Calculated properties

We ran DFT-r2SCAN on the Mössbauer signal from 197Au nuclei in AuSr₂N (R3m) and found that its quadrupole splitting (Au) is 0.74 mm/s, its field gradient Vzz (Au) is 7.00 ×10²¹ V/m² and its field gradient's asymmetry (Au) is 0.00. When the Mössbauer signal from 197Au nuclei in InAu₂Cu₂ (C2/m) is calculated with DFT-r2SCAN, the quadrupole splitting (Au) is -0.56 mm/s, the field gradient Vzz (Au) is -5.15 ×10²¹ V/m² and the field gradient's asymmetry (Au) is 0.41. When the Mössbauer signal from 197Au nuclei in GaAgAu₂ (P4/mmm) is calculated with DFT-r2SCAN, the quadrupole splitting (Au) is 0.06 mm/s. We ran DFT-r2SCAN on the Mössbauer signal from 197Au nuclei in AuLa₄GeN (Cmcm) and found that its quadrupole splitting (Au) is 6.19 mm/s, its field gradient Vzz (Au) is 58.4 ×10²¹ V/m² and its field gradient's asymmetry (Au) is 0.04. When the Mössbauer signal from 193Ir nuclei in Ir₂Ti₆N (C2/m) is calculated with DFT-r2SCAN, the quadrupole splitting (Ir) is 1.44 mm/s, the field gradient Vzz (Ir) is 8.71 ×10²¹ V/m² and the field gradient's asymmetry (Ir) is 0.67. When the Mössbauer signal from 193Ir nuclei in IrCo₄Fe (P4/mmm) is calculated with DFT-r2SCAN, the quadrupole splitting (Ir) is 0.72 mm/s, the field gradient Vzz (Ir) is 4.65 ×10²¹ V/m² and the field gradient's asymmetry (Ir) is 0.00. We ran r2SCAN+rVV10 on the Mössbauer signal from 197Au nuclei in AuCs₂F (Pnma) and found that its quadrupole splitting (Au) is -0.29 mm/s, its field gradient Vzz (Au) is -2.65 ×10²¹ V/m² and its field gradient's asymmetry (Au) is 0.49. When the Mössbauer signal from 193Ir nuclei in AuIrTi₂ (P4/mmm) is calculated with DFT-r2SCAN, the quadrupole splitting (Ir) is 0.38 mm/s, the field gradient Vzz (Ir) is 2.45 ×10²¹ V/m² and the field gradient's asymmetry (Ir) is 0.00. We ran DFT-r2SCAN on the Mössbauer signal from 193Ir nuclei in PdIr₂V₂ (P4/mbm) and found that its quadrupole splitting (Ir) is -0.68 mm/s, its field gradient Vzz (Ir) is -4.34 ×10²¹ V/m² and its field gradient's asymmetry (Ir) is 0.26. When the Mössbauer signal from 193Ir nuclei in IrYSb (Pnma) is calculated with DFT-r2SCAN, the quadrupole splitting (Ir) is 1.63 mm/s, the field gradient Vzz (Ir) is 10.4 ×10²¹ V/m² and the field gradient's asymmetry (Ir) is 0.31. When the 193Ir Mössbauer spectrum of CaIrB (P-6m2) is calculated with DFT-r2SCAN, the quadrupole splitting (Ir) is 0.25 mm/s. We ran DFT-r2SCAN on the 197Au Mössbauer spectrum of FePd9Au2 (P4/mmm) and found that its quadrupole splitting (Au) is 0.18 mm/s, its field gradient Vzz (Au) is 1.69 ×10²¹ V/m² and its field gradient's asymmetry (Au) is 0.00. When the Mössbauer signal from 197Au nuclei in AuRuLa₂C (P4/mmm) is calculated with DFT-r2SCAN, the quadrupole splitting (Au) is 0.07 mm/s. We ran DFT-r2SCAN on the Mössbauer signal from 193Ir nuclei in Al₃Ir₂Ba₂ (C2/m) and found that its quadrupole splitting (Ir) is -5.43 mm/s, its field gradient Vzz (Ir) is -30.8 ×10²¹ V/m² and its field gradient's asymmetry (Ir) is 0.96. When the Mössbauer signal from 193Ir nuclei in Ir₆Ca₄O₁₉ (I23) is calculated with DFT-r2SCAN, the quadrupole splitting (Ir) is -1.87 mm/s, the field gradient Vzz (Ir) is -12.1 ×10²¹ V/m² and the field gradient's asymmetry (Ir) is 0.08. When the Mössbauer signal from 193Ir nuclei in IrRuNi₂ (Cm) is calculated with DFT-r2SCAN, the quadrupole splitting (Ir) is -1.36 mm/s, the field gradient Vzz (Ir) is -8.56 ×10²¹ V/m² and the field gradient's asymmetry (Ir) is 0.42. We ran DFT-r2SCAN on the 193Ir Mössbauer spectrum of Ni3Rh4Ir (C2/m) and found that its quadrupole splitting (Ir) is -0.46 mm/s, its field gradient Vzz (Ir) is -2.73 ×10²¹ V/m² and its field gradient's asymmetry (Ir) is 0.71. When the Mössbauer signal from 193Ir nuclei in Zn₂IrBa₂ (C2/m) is calculated with DFT-r2SCAN, the quadrupole splitting (Ir) is 2.98 mm/s, the field gradient Vzz (Ir) is 18.6 ×10²¹ V/m² and the field gradient's asymmetry (Ir) is 0.51. We ran DFT-r2SCAN on the 193Ir Mössbauer spectrum of Y2Ru3Ir (R-3m) and found that its quadrupole splitting (Ir) is -2.61 mm/s, its field gradient Vzz (Ir) is -16.9 ×10²¹ V/m² and its field gradient's asymmetry (Ir) is 0.00. We ran r2SCAN+rVV10 on the Mössbauer signal from 197Au nuclei in Au₂BaSe₂ (I4₁/amd) and found that its quadrupole splitting (Au) is -4.78 mm/s, its field gradient Vzz (Au) is -44.6 ×10²¹ V/m² and its field gradient's asymmetry (Au) is 0.26. When the Mössbauer signal from 197Au nuclei in Zn₃Au₂Ag (Cmmm) is calculated with DFT-r2SCAN, the quadrupole splitting (Au) is 0.31 mm/s, the field gradient Vzz (Au) is 2.96 ×10²¹ V/m² and the field gradient's asymmetry (Au) is 0.07. We ran DFT-r2SCAN on the Mössbauer signal from 197Au nuclei in AuNiLa₃ (C2/m) and found that its quadrupole splitting (Au) is -2.18 mm/s, its field gradient Vzz (Au) is -19.5 ×10²¹ V/m² and its field gradient's asymmetry (Au) is 0.59. We ran DFT-r2SCAN on the 197Au Mössbauer spectrum of Y2Au6Al (P-3m1) and found that its quadrupole splitting (Au) is -0.58 mm/s, its field gradient Vzz (Au) is -4.95 ×10²¹ V/m² and its field gradient's asymmetry (Au) is 0.83. We ran r2SCAN+rVV10 on the 193Ir Mössbauer spectrum of IrTeSe (P3m1) and found that its quadrupole splitting (Ir) is 0.90 mm/s, its field gradient Vzz (Ir) is 5.82 ×10²¹ V/m² and its field gradient's asymmetry (Ir) is 0.00. When the Mössbauer signal from 193Ir nuclei in Sn₃IrY₃ (C2/m) is calculated with DFT-r2SCAN, the quadrupole splitting (Ir) is 2.69 mm/s, the field gradient Vzz (Ir) is 16.3 ×10²¹ V/m² and the field gradient's asymmetry (Ir) is 0.66. We ran DFT-r2SCAN on the Mössbauer signal from 197Au nuclei in AuNb₃N (Cmcm) and found that its quadrupole splitting (Au) is 3.35 mm/s, its field gradient Vzz (Au) is 30.6 ×10²¹ V/m² and its field gradient's asymmetry (Au) is 0.45. We ran DFT-r2SCAN on the Mössbauer signal from 197Au nuclei in TiAuS₂ (P6₃/mmc) and found that its quadrupole splitting (Au) is -4.58 mm/s, its field gradient Vzz (Au) is -43.1 ×10²¹ V/m² and its field gradient's asymmetry (Au) is 0.00. We ran r2SCAN+rVV10 on the 193Ir Mössbauer spectrum of Y5Ir2Te2 (Cmce) and found that its quadrupole splitting (Ir) is 2.05 mm/s, its field gradient Vzz (Ir) is 13.1 ×10²¹ V/m² and its field gradient's asymmetry (Ir) is 0.32. We ran DFT-r2SCAN on the Mössbauer signal from 193Ir nuclei in Ir₄NiCr₃ (I4/mmm) and found that its quadrupole splitting (Ir) is 1.41 mm/s, its field gradient Vzz (Ir) is 9.11 ×10²¹ V/m² and its field gradient's asymmetry (Ir) is 0.03. We ran DFT-r2SCAN on the Mössbauer signal from 197Au nuclei in AuAg₃Sc₄ (P4/mmm) and found that its quadrupole splitting (Au) is -0.62 mm/s, its field gradient Vzz (Au) is -5.82 ×10²¹ V/m² and its field gradient's asymmetry (Au) is 0.00. When the Mössbauer signal from 197Au nuclei in ZnAu₂Hf (P6₃/mmc) is calculated with DFT-r2SCAN, the quadrupole splitting (Au) is -0.14 mm/s, the field gradient Vzz (Au) is -1.28 ×10²¹ V/m² and the field gradient's asymmetry (Au) is 0.00. When the 197Au Mössbauer spectrum of K2AuVS4 (Fddd) is calculated with r2SCAN+rVV10, the quadrupole splitting (Au) is -1.65 mm/s, the field gradient Vzz (Au) is -15.5 ×10²¹ V/m² and the field gradient's asymmetry (Au) is 0.15.